Calculated properties

Compound	Symmetry	Theory	Remark	E_f [eV/atom]
RhPtNi₂	P4mm	mBEEF	doubtful: it includes the strain energy of another functional's geometry	-0.02
Mo₈CP₃	P422	r2SCAN+rVV10	-	-0.17
Au4Cu2Zn3	C2/m	HSE06	doubtful: it includes the strain energy of another functional's geometry	-0.18
CaMg₃Nb₂N₆	P1	r2SCAN	-	-1.30
Sn₂HfF₈	C2/m	WC	doubtful: it includes the strain energy of another functional's geometry	-3.03
ScBiSb2Se6	Cm	MACE-MPA-0+D3(BJ) (machine-learned potential)	-	-0.68
Au4In2SnSb	I4/mmm	MACE-MPA-0 (machine-learned potential)	-	-0.14
Zr2PdSi2	Immm	SG4	doubtful: it includes the strain energy of another functional's geometry	-1.07
HfTa₅W₆	Immm	r2SCAN	-	-0.04
Si₅C₃	P3m1	r2SCAN	-	0.09
Sc₄CSe₂S	Cmmm	r2SCAN	-	-1.67
IrRh₂Pt	R3̄m	PET-OMat-S (machine-learned potential)	-	-0.03
BaAg2F12	P-4m2	rev-vdW-DF2	-	-1.44
LaY₂Ag₆Al₆	Fmmm	r2SCAN+D3(BJ)-ATM	doubtful: it includes the strain energy of another functional's geometry	-0.32
Bi₅Sb₃S₁₂	Pm	rev-vdW-DF2	-	-0.45
Cs2InCrI5Cl	I4mm	MACE-MPA-0 (machine-learned potential)	not the ground state	-1.12
TlHfS₂Cl	P2₁/m	LDA	doubtful: it includes the strain energy of another functional's geometry	-1.40
Mg5Rh6Te	Cmmm	r2SCAN	-	-0.57
Zn₂SnGeP₄	I4̄	r2SCAN	-	-0.29
Mo₂S₂TeSe	Imm2	HSE06	doubtful: it includes the strain energy of another functional's geometry	-0.60
Mg2Zn3S5	Imm2	LDA	doubtful: it includes the strain energy of another functional's geometry	-1.11
Y₃Pt₂AuZn₃	P6̄2m	HSE06	doubtful: it includes the strain energy of another functional's geometry	-0.96
Cs3RbCa2H8	Amm2	r2SCAN	-	-0.44
La₂ZnSi	P2₁/m	HSE06	doubtful: it includes the strain energy of another functional's geometry	-0.58
Pt4Ni5PdCu2	I4mm	MACE-MPA-0 (machine-learned potential)	-	-0.05
Y2InSn2	P4/mbm	PBEsol	-	-0.65
BaCa₄Te₅	C2/m	PET-OMat-S (machine-learned potential)	-	-1.66
V₂IrC	R3m	HSE06	doubtful: it includes the strain energy of another functional's geometry	-0.67
Ag5Cu3	R3m	r2SCAN+SOC	doubtful: it includes the strain energy of another functional's geometry	0.10
Au₆In₃Sb₂	P2₁/c	HSE06	doubtful: it includes the strain energy of another functional's geometry	-0.07
SnSe3	P21/m	PBEsol	-	-0.17
Nb₅VCr₂	C2	PET-OMat-S (machine-learned potential)	-	0.09